First-principles data

Task: estimate the DFT (r2SCAN) result for Ta2VPt (P4_2/mmc).
Answer: ⟨q_Bader⟩(Ta) 0.73 e, ⟨q_Bader⟩(V) 0.76 e and ⟨q_Bader⟩(Pt) -2.22 e

Task: estimate the hybrid DFT (HSE06) result for BaSn2Sb2 (R-3m).
Answer: computed E_g (with SOC) 0.07 eV

Task: estimate the DFT (r2SCAN) result for Zr5Zn2 (C2/c).
Answer: Bader volume averaged over Zr sites 20.0 Å3 and Bader volume averaged over Zn sites 21.8 Å3

Task: estimate the r2SCAN+U result for BaCaCoF7 (P2/c).
Answer: Bader volume averaged over Ba sites 23.5 Å3, Bader volume averaged over Ca sites 11.3 Å3, Bader volume averaged over Co sites 7.1 Å3 and Bader volume averaged over F sites 13.9 Å3

Q: What does DFT (r2SCAN) give for Ir3Ga (Imm2)?
A: The main component V_zz of the EFG tensor at Ga is 4.09 ×10²¹ V/m², the quadrupole asymmetry parameter for gallium is 0.69, the Ga quadrupolar coupling constant C_Q (absolute value) is 16.9 MHz and the max. NQR freq. (Ga) is 9.09 MHz.

Q: What does r2SCAN + spin-orbit coupling give for Y3Fe2CoNi6 (R-3m)?
A: The μ_orb of Fe (spins ∥ c) is 0.052 μ_B, the μ_orb of Co (spins ∥ c) is 0.082 μ_B, the μ_orb of Ni (spins ∥ c) is 0.029 μ_B, the orbital moment per Fe atom (M ∥ a) is 0.044 μ_B, the orbital moment per Co atom (M ∥ a) is 0.085 μ_B and the orbital moment per Ni atom (M ∥ a) is 0.029 μ_B.

Task: estimate the DFT (r2SCAN) result for the 119Sn Mössbauer spectrum of ScZnSn (P6_3/mmc).
Answer: δ(Sn) relative to CaSnO3 or SnO2 1.67 mm/s, Sn quadrupole splitting -0.23 mm/s, main component V_zz of the EFG tensor at Sn 2.74 ×10²¹ V/m² and quadrupole asymmetry parameter for tin 0.00

Q: What does DFT (r2SCAN) give for NbRhPt4 (Cmmm)?
A: The spontaneous magnetization is 0.054 T and the electron spin polarisation at ε_F is -8 %.

Q: What does DFT (r2SCAN) give for BaMgAu2Ga2 (P-3m1)?
A: The orbital-resolved DOS at E_F for Ba 5d (eV⁻¹ per Ba atom) is 0.54, the orbital-resolved DOS at E_F for Au 5d (eV⁻¹ per Au atom) is 0.078, the orbital-resolved DOS at E_F for Ga 4s (eV⁻¹ per Ga atom) is 0.039 and the orbital-resolved DOS at E_F for Ga 4p (eV⁻¹ per Ga atom) is 0.59.

Q: What does DFT (r2SCAN) give for Rb2TiW3O12 (C2)?
A: The electron DOS effective mass is 5.8 m_e, the 300 K effective density of conduction-band states N_C is 3.5e+20 cm⁻³, the spacing of the two lowest CBs is 0.14 eV, the hole mass is 3.4 m_e, the m*_DOS,h is 5.1 m_e and the effective density of states in the valence band at 300 K is 2.9e+20 cm⁻³.

Q: What does r2SCAN+rVV10 give for ZnMnTe2 (P-4m2)?
A: The Bader volume averaged over Zn sites is 16.9 Å3, the Bader volume averaged over Mn sites is 17.0 Å3 and the Bader volume averaged over Te sites is 41.9 Å3.

Q: What does r2SCAN+rVV10 give for Sr2SiSe4 (Pnma)?
A: The computed minimum direct energy gap is 2.85 eV.

Task: estimate the DFT (r2SCAN) result for YMgRhIr (F-43m).
Answer: ⟨q_Bader⟩(Y) 1.64 e, ⟨q_Bader⟩(Mg) 1.59 e, ⟨q_Bader⟩(Rh) -1.28 e and ⟨q_Bader⟩(Ir) -1.95 e

Task: estimate the DFT (r2SCAN) result for Ba3AlHO4 (Pnma).
Answer: electron effective mass m* 2.10 m_e

Q: What does DFT (r2SCAN) give for CoAu2Sn4 (C2/m)?
A: The Co 3d orbital occupancy per atom is 8.0, the centroid of the occupied Co 3d PDOS (E_F = 0) is -1.67 eV, the Au 5d orbital occupancy per atom is 9.6, the centroid of the occupied Au 5d PDOS (E_F = 0) is -5.18 eV, the Sn 5s orbital occupancy per atom is 1.6 and the centroid of the occupied Sn 5s PDOS (E_F = 0) is -7.20 eV.

Q: What does DFT (r2SCAN) give for Ba2Ag(PO4)2 (C2/m)?
A: The largest sphere-integrated spin magnetic moment is 0.44 μ_B.